- chalcopyrite InAlAs$_2$, As antisite on the Al site (As$_{Al}$): r2SCAN+rVV10 with HSE06 band edges emission bandwidth at 300 K for hole capture by a center of charge 0 0.20 eV
- Cu$_{0.5}$Ag$_{1.5}$ZnSiS$_4$ (Pc), random alloy: r2SCAN meta-GGA ΔH$_f$ -0.62 eV per atom
- CaWO4 (I41/a), (101) surface, ending in CaO over O, from the bulk band edges: r2SCAN meta-GGA electron affinity (EA) 1.82 eV
- RbTmO$_2$ (R$\bar{3}$m), Tm antisite on the Rb site (Tm$_{Rb}$), optimal growth conditions for forming the defect: r2SCAN with HSE06 band edges (remark: further charges may be stable) formation energy for E$_F$ in the middle of the band gap 1.52 eV
- Mg4Nb2O9 (P-3c1), interstitial O: HSE06 hybrid DFT (3+/2+) thermodynamic transition level above the valence band edge 0.15 eV, (3+/2+) thermodynamic transition level below the conduction band edge 5.12 eV, (2+/+) thermodynamic transition level above the valence band edge 0.52 eV, (2+/+) thermodynamic transition level below the conduction band edge 4.75 eV, (+/0) thermodynamic transition level above the valence band edge 1.01 eV, (+/0) thermodynamic transition level below the conduction band edge 4.26 eV
- Cu1.917Ag1.083AsS4 (Pmn21), random alloy: r2SCAN meta-GGA E$_{mix}$ 16.7 meV per atom, regular solution parameter Ω 0.193 eV per shared site, volumetric mass density 4.68 g/cm³, excess volume relative to Vegard's law -0.2 %
- rutile GeO$_2$ (P4$_2$/mnm), vacancy–H defect pair (V$_{Ge}$–H$_{i}$): HSE06 hybrid DFT (remark: the host may rearrange around v_Ge–H_i(+1); v_Ge–H_i can rearrange into a lower defect; another spin is within 0.1 eV) total magnetization for charge state q = +1 0 μB
- V2O5 (Pnma), F on O's site, site 4c at 0.29 0.25 0.88: r2SCAN+rVV10 with HSE06 band edges zero-phonon transition energy for hole capture by the q = 0 defect 2.58 eV, relaxation energy E$_{rel}$ (hole capture, initial charge 0) 0.38 eV, average vibrational quantum for hole capture by a center of charge 0 83 meV, Huang–Rhys factor S (lower bound, hole capture, q = 0) 4.6, classical activation energy for non-radiative capture of a hole by the defect with charge 0 3.20 eV, peak photon energy emitted if hole capture by the 0 charge state is radiative 2.20 eV
- Ba$_2$GeP$_2$ (P2$_1$/c), C replacing P (C$_{P}$), on the 4e position, fractional coordinates 0.24, 0.6, 0.66: HSE06 hybrid DFT (remark: further charges may be stable) (+/-) thermodynamic transition level above the valence band edge 0.54 eV, (+/-) thermodynamic transition level below the conduction band edge 0.40 eV
- Er$_2$Mo$_2$C$_3$ (C2/m), (100) surface plane, top layer a half-occupied layer of C, then Er: r2SCAN meta-GGA electron work function 4.44 eV
- Rb$_2$C$_6$O$_4$Br$_2$·2H$_2$O (P2$_1$/c), (101) surface plane, top layer Br, then a half-occupied layer of H and O, from the bulk band edges: HSE06 hybrid DFT electron affinity (EA) 3.20 eV
- h-BN, B vacancy (V$_{B}$), optimal growth conditions for forming the defect: r2SCAN+rVV10 with HSE06 band edges (remark: The perfect crystal gains by a distortion that a defect or a carrier set off in another calculation, so it is probably unstable at 0 K, and these numbers are for the undistorted form) formation energy at the VBM for charge state +3 7.13 eV, formation energy at the VBM for charge state +2 6.76 eV, formation energy at the VBM for charge state +1 6.95 eV, formation energy at the VBM for charge state 0 8.33 eV, formation energy at the VBM for charge state -1 9.95 eV, formation energy at the VBM for charge state -2 14.37 eV
- Zn$_4$P$_6$N$_{12}$S (I$\bar{4}$3m), (211) surface plane, top layer a half-occupied layer of N, then 2 P, from the bulk band edges: HSE06 hybrid DFT ionization potential (IP) 7.53 eV
- 3C-SiC, B–C defect pair (B$_{Si}$–C$_{Si}$): r2SCAN meta-GGA relative energy of the most stable configuration found at 4.36 Å separation (q = -1, closest pair set to zero) -0.04 eV
- Na2ThF6 (P321), (10-10) surface, ending in F over Na, from the bulk band edges: HSE06 hybrid DFT electron affinity (EA) 0.32 eV
- Sr$_5$As$_2$OS (P4/mmm), (101) surface plane, top layer a half-occupied layer of Sr$_2$O, then Sr, from the bulk band edges: r2SCAN+rVV10 ionization potential (IP) 2.39 eV